Simulation summary

At the DFT-r2SCAN level, an O atom (bonded to 2 In and 1 Ga; 3.19 Å from the defect) at interstitial H (charge -1; as H on metal; nearest metals In at 1.7 Å, In at 3.0 Å, Ga at 3.2 Å, In at 3.3 Å and Zn at 3.6 Å) in low-density a-InGaZnO4 (ρ = 4.75 g/cm³) (remark: such values missed their lab check; a learned potential made the glass; usually not the lowest form at this charge) shows a quadrupole coupling C_Q of ¹⁷O of 6.18 MHz and a field-gradient asymmetry η of 0.61.

At the rev-vdW-DF2 level, the band of the rock of CH3 bonded to N (the 2nd highest in wavenumber of 3 such; 2 modes per cell) at the reacting site before the step O-Hf(C5H5)(NMe2)2* → O-HfH(C5H5)(NMe2)* + MeN=CH2 (earlier: HfCp(NMe2)3 binds at O-H and loses NMe2 as HNMe2) on hydroxylated (101) face of α-cristobalite SiO2 with 4.9 OH nm⁻² present as single silanols (slab model with a cell area of 1.6 nm²) (remark: not checked against measurements) shows an infrared intensity (per cell, field normal to the surface) of 12 km/mol.

According to RPBE ΔSCF on r2SCAN+rVV10 geometries, an O atom (bonded to Ru, and to 2 Ru of the surface) of intact adsorbed RuO4 on Ru(0001) with one hcp-bound O atom per four top-layer Ru atoms (2×2 periodicity) (adsorbed at a surface density of 0.99 × 10¹⁴ per cm²) (remark: not checked against measurements; partly dissociated, with a bond stretched by over 18%; at best metastable, as a reacted form is lower) has a core-level O 1s binding-energy shift (relative to O bonded to Ru in gaseous RuO4, after adding the adsorbate-free surface's work function) of -4.11 eV.

According to ωB97M-V//r2SCAN+rVV10, the reaction O-H* + HfCp2Cl2 → O-Hf(C5H5)Cl2* + CpH (HfCp2Cl2 = dichlorobis(cyclopentadienyl)hafnium) at a full inhibitor layer of aniline (bound by aniline + OH* → C6H6N* + H2O; 4.2 per nm²), less one molecule per cell, on amorphous HfO2 with 6.7 OH per nm² (1.19 nm² cell) (remark: not checked against measurements; one patch of a glass that a learned potential made; other bonds change too) has a reaction energy (from the separated reactants to the adsorbed products) of -0.22 eV and a reaction energy (from the separated reactants to the separated products) of 0.05 eV.

At the RPBE level, OH adsorbed on Mo(110), with half a layer of O in threefold hollows (2×1) (coverage 0.89 per nm², intact) shows a shortest bond from adsorbate O to surface Mo of 2.13 Å.